At the r²SCAN level, MoCu3 in P4/mmm (remark: doubtful) shows an e-ph resistivity at room temperature (I ∥ c) of 18.63 μΩ-cm.
According to MACE-MPA-0 (machine-learned potential), MgNb2Ti in P4/mmm has a wavenumber of the lowest-lying optical phonon at the Brillouin zone centre (negative if imaginary) of 83.34 cm⁻¹.
According to r2SCAN+rVV10, Ba3Bi2Se6 in R-3m has a calculated minimum direct band gap of 0.690 eV.
At the GW (G0W0 from r2SCAN) level, AlP in P4_2/mnm (+3% strain along [001], no Poisson relaxation) shows a calculated band gap of 2.52 eV. As measured, unstrained AlP (phase not stated) has a band gap of 2.5 eV (at 0 or 4 K).